DFT results

Compound & Case & Theory & Remark & Result \\
\hline
bare, unpassivated (-111) surface of the monoclinic polymorph of HfO2 & N atom (in C2H6N; bonded to 2 C, and to Hf of the surface) of the adsorbed product of the step SiH(NMe2)3 → SiH(NMe2)2* + NMe2*, surface concentration Γ = 0.76 nm⁻² & r2SCAN+rVV10 & the product may have lower forms & bond distance R(N–C) 1.45 Å; adsorbate–substrate bond distance d(N–Hf) 2.07 Å; height relative to the topmost heavy atom of the surface before adsorption 1.3 Å \\
bare, unpassivated (100) TiN & N atom (in C2H6N; bonded to 2 C, and to Ti of the surface) of the adsorbed product of the step Sn(NMe2)4 → Sn(NMe2)3* + NMe2*, surface concentration Γ = 0.86 nm⁻² & r2SCAN+rVV10 & the product may have lower forms & bond distance R(N–C) 1.44 Å; adsorbate–substrate bond distance d(N–Ti) 2.01 Å; height relative to the topmost heavy atom of the surface before adsorption 2.1 Å \\